Simulation summary

Within DFT (r2SCAN), FeZn5O6 in Cm is found to have a net magnetic moment μ of 0.3 μB/atom.
Within DFT (PBE), Cd2STe in P3m1 is found to have a volume of 31 Å³ per atom.